Sc-Hf-Cu compound Sc4HfCu5 (space group P4/mmm); PBEsol; bulk elastic modulus: 104 GPa
Cu2Ge3O8 (space group C2/m); PBEsol (remark: not the ground state); bulk elastic modulus: 151 GPa
scandium aluminum germanide (Sc2Al3Ge2) (space group C2/m); PBEsol; bulk elastic modulus: 92 GPa
barium palladium selenide (BaPdSe2) (space group Cmcm); r2SCAN; bulk elastic modulus: 39 GPa
Ag2AlBSe4 (space group I-4); PBEsol; bulk elastic modulus: 72 GPa
La2ZrScBiSb (space group Imm2); r2SCAN; bulk elastic modulus: 66 GPa
Au-Cu-Sn compound AuCu5Sn6 (space group P-31m); PBEsol; bulk elastic modulus: 92 GPa
MgLa2FeSe5S (space group P1); MACE-MPA-0 (machine-learned potential); bulk elastic modulus: 39 GPa
cesium mercury tin telluride (Cs2HgSnTe4) (space group I-42m); PBEsol; bulk elastic modulus: 16 GPa
Hf2AsP (space group R3m); PBEsol; bulk elastic modulus: 145 GPa
Ti-Ru-Al compound Ti3Ru4Al (space group Pmmm); MACE-MPA-0 (machine-learned potential); bulk elastic modulus: 232 GPa
Ca-Ag-Ga compound Ca6AgGa5 (space group Cmmm); MACE-MPA-0 (machine-learned potential); bulk elastic modulus: 34 GPa
RuNi4Si10 (space group R-3m); r2SCAN; bulk elastic modulus: 165 GPa
Zr-Pd compound ZrPd3 (space group I4/mmm); PET-OMat-S (machine-learned potential); bulk elastic modulus: 162 GPa
Co-Ag-Al compound Co2AgAl4 (space group R-3m); EAM (force field) (remark: doubtful: it relaxed to a cell whose proportions differ from the given one's by over 8%); bulk elastic modulus: 107 GPa
Mo-Co compound Mo3Co (space group Pm-3n); PBEsol; bulk elastic modulus: 272 GPa
indium gallium aluminum phosphide (InGa2Al2P5) (space group I-4m2); GFN1-xTB (tight binding); bulk elastic modulus: 71 GPa
lanthanum scandium platinum germanide (LaScPt2Ge2) (space group P-3m1); PET-OMAD-S (machine-learned potential); bulk elastic modulus: 117 GPa
V (space group Im-3m); r2SCAN; bulk elastic modulus: 194 GPa; vs lab value: bulk modulus = 157 GPa (adiabatic)
ZnCdHg2Te4 (space group P-42m); Stillinger-Weber (force field); bulk elastic modulus: 45 GPa
Hg3SSe2 (space group Cc); PET-OMAD-S (machine-learned potential); bulk elastic modulus: 52 GPa
Fe-Co-Ni compound Fe5Co2Ni5 (space group C2/m); MACE-MPA-0 (machine-learned potential); bulk elastic modulus: 174 GPa
Fe-Os-In compound FeOs3In12 (space group Amm2); PET-OMat-S (machine-learned potential); bulk elastic modulus: 87 GPa
Ta-Nb-Mo compound Ta2NbMo9 (space group Immm); PBEsol; bulk elastic modulus: 262 GPa
VPtS2Se2 (space group C2/m); rVV10; bulk elastic modulus: 50 GPa
Rb2NaCuF6 (space group Fm-3m); PBEsol; bulk elastic modulus: 45 GPa
scandium ruthenium cobalt carbide (ScRuCo2C) (space group P4/mmm); MACE-MPA-0 (machine-learned potential); bulk elastic modulus: 176 GPa
In5Te2Se2S (space group R3m); r2SCAN; bulk elastic modulus: 38 GPa
In5PAs2Sb2 (space group Imm2); PET-OMat-S (machine-learned potential); bulk elastic modulus: 44 GPa
Pt-Co-Mn compound PtCoMn4 (space group P21/m); PET-OMat-S (machine-learned potential); bulk elastic modulus: 107 GPa
magnesium mercury selenide (Mg3HgSe4) (space group P-43m); WC; bulk elastic modulus: 50 GPa
lanthanum zirconium telluride (LaZrTe3) (space group C2/m); PBEsol; bulk elastic modulus: 50 GPa